Calculated properties

| Compound | Space group | Case | Theory | Remark | Result |
|---|---|---|---|---|---|
| monoclinic Mg3Sr2AsP7 | Cm, monoclinic | - | r²SCAN | - | cell volume per atom 22 A^3/atom |
| fcc Ir | - | +1.6% uniaxial strain along [110] | GFN1-xTB (tight binding) | - | energy relative to the unstrained structure 3.816 meV atom⁻¹; uniaxial stress (+ tensile, − compressive) 4.057 GPa |
| tetragonal RaAg2SiS4 | I-42m, tetragonal | - | DD-RSH-CAM | - | computed minimum direct energy gap 3.347 eV |
| trigonal Ta2W3V4 intermetallic | P-3m1, trigonal | - | HSE | doubtful: it includes the strain energy of another functional's geometry | formation energy per atom 0.0 eV per atom |